First-principles data

Task: estimate the DFT (r2SCAN) result for BiTl3Se4 (I4/mmm, tetragonal).
Answer: volumetric mass density 8.333 g/cm^3, mean distance to the closest neighbouring atom 2.986 angstrom, a-axis lattice constant 6.016 angstrom, length of lattice vector c 12.53 angstrom and average of the 6 shortest interatomic distances from the Se site 3.052 angstrom

Q: What does hybrid DFT (HSE06) give for Zr2HfC3 (P3m1, trigonal)?
A: The volumetric mass density is 6.787 g/cm^3, the mean distance to the closest neighbouring atom is 2.187 angstrom, the a-axis lattice constant is 3.577 angstrom, the length of lattice vector c is 8.764 angstrom and the average of the 4 shortest interatomic distances from the Zr site is 2.194 angstrom.

Task: estimate the DFT (r2SCAN) result for KGeO6I (P312, trigonal).
Answer: volumetric mass density 4.196 g/cm^3, mean distance to the closest neighbouring atom 1.987 angstrom, a-axis lattice constant 5.028 angstrom, length of lattice vector c 6.048 angstrom and average of the 6 shortest interatomic distances from the K site 2.739 angstrom

Task: estimate the hybrid DFT (HSE06) result for InAsO4 (I-4).
Answer: volumetric mass density 3.537 g/cm^3, mean distance to the closest neighbouring atom 1.744 angstrom, a-axis lattice constant 5.505 angstrom, length of lattice vector c 7.861 angstrom and average of the 4 shortest interatomic distances from the As site 1.686 angstrom

Q: What does DFT (r2SCAN) give for HZO (HfZrO4) (P-4m2, tetragonal) (1/1 SL)?
A: The volumetric mass density is 8.249 g/cm^3, the mean distance to the closest neighbouring atom is 2.067 angstrom, the a-axis lattice constant is 3.589 angstrom, the length of lattice vector c is 5.215 angstrom, the mean separation ⟨d⟩ between hafnium and its 4 closest neighbors is 2.063 angstrom and the mean separation ⟨d⟩ between zirconium and its 4 closest neighbors is 2.070 angstrom.

Q: What does r2SCAN+D3(BJ) give for VTiBr6 (P-31m, trigonal)?
A: The volumetric mass density is 4.238 g/cm^3, the mean distance to the closest neighbouring atom is 2.530 angstrom, the a-axis lattice constant is 6.528 angstrom, the length of lattice vector c is 6.140 angstrom and the average of the 6 shortest interatomic distances from the Ti site is 2.525 angstrom.

Q: What does DFT-PBEsol give for LaRa2PO6 (Fm-3m, cubic)?
A: The volumetric mass density is 8.451 g/cm^3, the mean distance to the closest neighbouring atom is 2.054 angstrom, the a-axis lattice constant is 8.263 angstrom and the average of the 6 shortest interatomic distances from the P site is 1.756 angstrom.

Task: estimate the hybrid DFT (HSE06) result for Al2B4As3PSb2 (Cm, monoclinic).
Answer: volumetric mass density 4.652 g/cm^3, mean distance to the closest neighbouring atom 2.169 angstrom, a-axis lattice constant 19.35 angstrom, unit-cell edge length b 3.667 angstrom, length of lattice vector c 6.352 angstrom and lattice parameter β (conventional cell) 109.2 degrees

Task: estimate the hybrid DFT (HSE06) result for ScYF6 (Fm-3m, cubic).
Answer: volumetric mass density 2.792 g/cm^3, mean distance to the closest neighbouring atom 2.038 angstrom, a-axis lattice constant 8.386 angstrom and average of the 6 shortest interatomic distances from the Sc site 2.019 angstrom

Task: estimate the DFT (r2SCAN) result for ZnHgMg4O6 (P-3m1, trigonal).
Answer: volumetric mass density 6.254 g/cm^3, mean distance to the closest neighbouring atom 2.133 angstrom, a-axis lattice constant 3.037 angstrom, length of lattice vector c 15.26 angstrom and average of the 6 shortest interatomic distances from the Hg site 2.429 angstrom

Q: What does DFT (r2SCAN) give for TiYN (P4/nmm, tetragonal)?
A: The volumetric mass density is 5.188 g/cm^3, the mean distance to the closest neighbouring atom is 2.148 angstrom, the a-axis lattice constant is 3.456 angstrom, the length of lattice vector c is 8.083 angstrom and the average of the 6 shortest interatomic distances from the N site is 2.372 angstrom.

Task: estimate the DFT (r2SCAN) result for Pt4Pb (I4/m).
Answer: volumetric mass density 19.49 g/cm^3, mean distance to the closest neighbouring atom 2.772 angstrom, a-axis lattice constant 6.358 angstrom, length of lattice vector c 4.162 angstrom and average of the 12 shortest interatomic distances from the Pb site 2.893 angstrom

Q: What does r2SCAN+D3(BJ) give for Zr3SSe3Te2 (P3m1, trigonal)?
A: The volumetric mass density is 5.494 g/cm^3, the mean distance to the closest neighbouring atom is 2.707 angstrom, the a-axis lattice constant is 3.826 angstrom, the length of lattice vector c is 19.03 angstrom and the average of the 6 shortest interatomic distances from the Zr site is 2.740 angstrom.

Q: What does r2SCAN+rVV10 give for Mo3Te2SSe3 (Cm, monoclinic)?
A: The volumetric mass density is 6.824 g/cm^3, the mean distance to the closest neighbouring atom is 2.525 angstrom, the a-axis lattice constant is 13.61 angstrom, the unit-cell edge length b is 3.363 angstrom, the length of lattice vector c is 10.46 angstrom and the lattice parameter β (conventional cell) is 124.4 degrees.

Q: What does DFT-PBEsol give for Sn2Cu5Au (Amm2, orthorhombic)?
A: The volumetric mass density is 10.60 g/cm^3, the mean distance to the closest neighbouring atom is 2.627 angstrom, the a-axis lattice constant is 4.283 angstrom, the unit-cell edge length b is 5.747 angstrom, the length of lattice vector c is 9.574 angstrom and the average of the 12 shortest interatomic distances from the Au site is 2.763 angstrom.

Task: estimate the DFT (r2SCAN) result for LiMg5 (P-62m, hexagonal).
Answer: volumetric mass density 1.616 g/cm^3, mean distance to the closest neighbouring atom 3.118 angstrom, a-axis lattice constant 5.486 angstrom, length of lattice vector c 5.065 angstrom and average of the 12 shortest interatomic distances from the Li site 3.140 angstrom